Simulation summary

When ordered Ba0.5Sr0.5Te (R-3m, No. 166) is calculated with MACE-MPA-0 (machine-learned potential), the lowest optical phonon at the zone centre (negative if imaginary) is 76.59 cm⁻¹. We ran HSE06 on calcium metaniobate (C2/m, No. 12) and found that its lowest optical phonon at the zone centre (negative if imaginary) is 146.6 cm⁻¹. When CsYSTe (R3m) is calculated with r2SCAN, the lowest optical phonon at the zone centre (negative if imaginary) is 55.02 cm⁻¹, the mean electronic relative permittivity is 5.381, the long-wavelength refractive index (mean over directions) is 2.320 and the birefringence (extraordinary less ordinary index) is -0.253. We ran r2SCAN on ordered Cd0.2Hg0.8S0.2Se0.2Te0.6 (Cm, No. 8) and found that its lowest optical phonon at the zone centre (negative if imaginary) is 15.25 cm⁻¹. When Cu2GaBS4 (I-4, No. 82) (+3% [100] uniaxial strain) is calculated with PET-OMAD-S+D3(BJ) (machine-learned potential), the lowest optical phonon at the zone centre (negative if imaginary) is 81.04 cm⁻¹. We ran PET-MAD-S 1.6 (machine-learned potential) on Ti2Ru3Sb2 (R3m, No. 160) and found that its lowest optical phonon at the zone centre (negative if imaginary) is 112.4 cm⁻¹. When MgZnSi (F-43m) (on the lattice of MgZnGa) is calculated with r2SCAN, the lowest optical phonon at the zone centre (negative if imaginary) is 218.7 cm⁻¹, the electron-phonon coupling constant λ is 0.250 and the electrons' mean free path at 300 K is 14.64 nm. When Sc2TiNbGe2 (P-4m2) is calculated with PBEsol, the lowest optical phonon at the zone centre (negative if imaginary) is 123.1 cm⁻¹. When WCu5 (R32, No. 155) is calculated with EAM (force field), the lowest optical phonon at the zone centre (negative if imaginary) is -31.71 cm⁻¹. We ran PET-MAD-S 1.6 (machine-learned potential) on LaRh2Zn3 (P6/mmm, No. 191) (+2% [1-100] uniaxial strain) and found that its lowest optical phonon at the zone centre (negative if imaginary) is 83.28 cm⁻¹. We ran PBEsol on dipotassium ditelluride (Pbam, No. 55) (with the lattice vectors of RbTe) and found that its lowest optical phonon at the zone centre (negative if imaginary) is 17.80 cm⁻¹. When Cu2ZnBr4 (P-42m, No. 111) (pressure: 1.5 GPa) is calculated with HISS, the lowest optical phonon at the zone centre (negative if imaginary) is 47.24 cm⁻¹. We ran r2SCAN on NiSi2 (Fm-3m) (+3.6% biaxial strain in the (111) plane, other dimensions held) and found that its lowest optical phonon at the zone centre (negative if imaginary) is 261.9 cm⁻¹, its resistivity from phonons at 300 K (in the basal plane) is 11.90 μΩ cm, its resistivity from phonons at 300 K (along c) is 12.74 μΩ cm, its electron-phonon coupling constant λ is 0.304 and its electrons' mean free path at 300 K is 11.95 nm. In the lab, unstrained NiSi2 (Fm-3m) shows a resistivity of 50 μΩ cm (approximate) and a resistivity of 50 μΩ cm. When NaCaInF6 (P3, No. 143) is calculated with r2SCAN, the lowest optical phonon at the zone centre (negative if imaginary) is 68.17 cm⁻¹, the mean electronic relative permittivity is 2.373, the long-wavelength refractive index (mean over directions) is 1.540 and the birefringence (extraordinary less ordinary index) is 0.031. When YCr2GeSi (I4mm, No. 107) is calculated with HSE12s (remark: not the ground state; doubtful), the lowest optical phonon at the zone centre (negative if imaginary) is 139.7 cm⁻¹. We ran r2SCAN on CaCdAg4S4 (C2/m, No. 12) and found that its lowest optical phonon at the zone centre (negative if imaginary) is 33.27 cm⁻¹. We ran SevenNet-0 (machine-learned potential) on Ge5Si2C (P3m1, No. 156) and found that its lowest optical phonon at the zone centre (negative if imaginary) is 49.10 cm⁻¹. We ran PBEsol on GaB2As2Sb (P3m1, No. 156) and found that its lowest optical phonon at the zone centre (negative if imaginary) is 64.75 cm⁻¹, its mean lattice thermal conductivity at 300 K is 46.08 W/(m K), its lattice thermal conductivity across the c axis at 300 K is 53.45 W/(m K), its lattice thermal conductivity along the c axis at 300 K is 31.35 W/(m K) and its mean lattice thermal conductivity at 300 K with a single isotope of each element is 48.06 W/(m K). We ran PBEsol on NaPbIrH6 (P3m1, No. 156) and found that its lowest optical phonon at the zone centre (negative if imaginary) is 62.32 cm⁻¹, its mean electronic relative permittivity is 6.447, its long-wavelength refractive index (mean over directions) is 2.539 and its birefringence (extraordinary less ordinary index) is -0.311. We ran SevenNet-0 (machine-learned potential) on NiCuIn4 (P4/mmm, No. 123) (with the lattice vectors of NiAuIn4) and found that its lowest optical phonon at the zone centre (negative if imaginary) is 46.90 cm⁻¹. We ran PBEsol on Ga3InNAs3 (Pmm2) and found that its lowest optical phonon at the zone centre (negative if imaginary) is 43.26 cm⁻¹. We ran r2SCAN on ZrFe5O3 (P31m, No. 157) (with the lattice vectors of ZrTi5O3) and found that its lowest optical phonon at the zone centre (negative if imaginary) is 49.44 cm⁻¹. When CdZnOS (P4/nmm, No. 129) is calculated with HSE06, the lowest optical phonon at the zone centre (negative if imaginary) is -227.0 cm⁻¹. We ran PBEsol on BaMgIn3 (I4mm, No. 107) and found that its lowest optical phonon at the zone centre (negative if imaginary) is 50.72 cm⁻¹, its resistivity from phonons at 300 K (in the basal plane) is 24.28 μΩ cm, its resistivity from phonons at 300 K (along c) is 62.00 μΩ cm, its electron-phonon coupling constant λ is 0.447 and its electrons' mean free path at 300 K is 7.538 nm.